Relaxed structures from a DFT study of O on Se's site in free-standing monolayer WSSe (Janus 2H)

They can include metastable forms and reference structures, such as a clean host or a free molecule. Learned potentials proposed many of the starting structures, and made any amorphous part.

A slab (OS36Se35W36, charge +1, net moment 1 μB), relaxed in HSE06:
108
Lattice="19.3317 0 0 -9.6658 16.7417 0 0 0 19" pbc="T T F"
Se 3.127 1.865 7.84
Se 6.415 1.858 7.784
Se 9.665 1.857 7.772
Se 12.921 1.862 7.785
Se 16.209 1.863 7.839
Se -1.568 4.567 7.841
Se 1.569 4.564 7.84
Se 4.806 4.634 7.786
Se 8.047 4.647 7.765
Se 11.288 4.644 7.765
Se 14.523 4.634 7.786
Se -3.203 7.411 7.785
Se -0.002 7.399 7.803
Se 3.206 7.415 7.784
Se 6.438 7.434 7.765
Se 9.665 7.439 7.759
Se 12.897 7.437 7.765
Se -4.834 10.229 7.772
Se -1.609 10.221 7.78
Se 1.612 10.217 7.78
Se 4.831 10.23 7.772
Se 8.055 10.243 7.765
Se 11.279 10.239 7.765
Se -3.229 13.026 7.78
Se -0.001 13.019 7.777
Se 3.233 13.03 7.779
Se 6.463 13.048 7.785
Se 9.665 13.048 7.786
Se -6.459 13.051 7.784
Se -4.869 15.829 7.803
Se -1.622 15.818 7.78
Se 1.625 15.815 7.779
Se 4.867 15.83 7.803
Se -8.105 15.89 7.841
Se 8.108 15.894 7.84
O -0.005 1.856 8.529
W 3.206 0.014 9.527
W 6.429 0 9.481
W 12.899 0.007 9.481
W 16.126 0.009 9.526
W 4.815 2.787 9.491
W 8.048 2.794 9.463
W 11.281 2.787 9.463
W 14.528 2.788 9.491
W 0.005 5.558 9.527
W 3.212 5.565 9.491
W 6.434 5.574 9.463
W 9.671 5.576 9.453
W 12.894 5.581 9.463
W 16.116 5.558 9.491
W -4.824 8.361 9.464
W -1.608 8.364 9.481
W 1.604 8.356 9.481
W 4.834 8.361 9.463
W 8.054 8.376 9.454
W 11.275 8.369 9.454
W -6.446 11.172 9.463
W -3.227 11.157 9.467
W 0.005 11.155 9.47
W 3.224 11.165 9.467
W 6.444 11.165 9.463
W 9.67 11.164 9.463
W -4.837 13.956 9.481
W -1.613 13.957 9.47
W 1.611 13.95 9.47
W 4.846 13.955 9.481
W 8.068 13.975 9.491
W 11.261 13.967 9.491
W 0.005 16.74 9.467
W 0.003 0.096 9.59
W -1.525 2.743 9.59
W 1.518 2.736 9.586
S 6.446 1.864 11.003
S 9.664 1.862 10.988
S 12.891 1.869 11.003
S 4.836 4.651 11.009
S 8.057 4.655 10.985
S 11.279 4.65 10.986
S 14.491 4.651 11.009
S -3.222 7.434 11.003
S -0.003 7.444 11.024
S 3.227 7.439 11.003
S 6.45 7.439 10.985
S 9.664 7.438 10.979
S 12.886 7.443 10.985
S -4.84 10.226 10.989
S -1.613 10.234 10.998
S 1.617 10.229 10.997
S 4.835 10.226 10.989
S 8.056 10.231 10.986
S 11.279 10.226 10.985
S -6.449 13.023 11.003
S -3.219 13.017 10.997
S -0.002 13.019 10.995
S 3.224 13.022 10.998
S 6.454 13.018 11.003
S 9.664 13.012 11.009
S -4.83 15.806 11.024
S -1.609 15.817 10.997
S 1.614 15.811 10.998
S 4.826 15.807 11.022
S 3.219 1.877 11.054
S 16.115 1.872 11.056
S -1.622 4.644 11.055
S 1.625 4.638 11.054
S -8.065 15.804 11.055
S 8.068 15.809 11.056
S -0.002 1.857 11.241
